First-principles data

According to rev-vdW-DF2, GaB3N2P2 (space group Pmm2) has an energy of formation of -0.1 eV/atom. At the MS2 level, ordered Zr0.5Ti0.5N (space group P-3m1) shows a density of states within about 0.2 eV of the Fermi level of 0.378 states/eV per atom and a mean Fermi velocity of 3.881 10⁵ m/s. According to GGA-PBE, ordered Si0.5Ge0.5O2 (space group P21/c) ((001) biaxial strain, ε = +1.5%) has a mean electron mass of 0.32 m_e. According to MACE-MPA-0 (machine-learned potential), NbTaKNaO6 (space group R3) has a shear modulus (Hill average) of 35.02 GPa, a Young's modulus (Hill average) of 89.03 GPa, an elastic constant C11 of 183.1 GPa, an elastic constant C12 of 83.78 GPa, an elastic constant C13 of 17.26 GPa and an elastic constant C33 of 72.32 GPa.